Computed values

Calculations on Pd(100)|MgO|NiO|MgO at −0.9% strain with PBE+U yield a work function Φ of 3.49 eV, a ΔE_ord of 109 meV, a film force per width F/w of -27.7 N/m and an interfacial separation energy of 0.684 J/m^2.
With our DFT code (PBE), we obtain for the Ag(100)/NiO/NiO heterostructure at −0.5% strain a work function Φ of 4.17 eV, a ΔE_ord of 116 meV, a film force per width F/w of 2.89 N/m and an interfacial separation energy of 0.798 J/m^2.
Calculations on Ag(100)|MgO|NiO at −2% strain with our DFT code (r2SCAN) yield a work function Φ of 3.81 eV, a ΔE_ord of 115 meV, a film force per width F/w of -1.01 N/m and an interfacial separation energy of 0.557 J/m^2.
Calculations on MgO/NiO/MgO/Au(100) at −2% strain with PBE+U yield a work function Φ of 3.69 eV, a ΔE_ord of 84.1 meV, a film force per width F/w of -7.75 N/m and an interfacial separation energy of 0.324 J/m^2.
With VASP (PBE+U), we obtain for MgO/MnO/Mo(100) at −0.3% strain a work function Φ of 2.79 eV, a ΔE_ord of -53.1 meV, a film force per width F/w of 2.31 N/m and an interfacial separation energy of 2.53 J/m^2.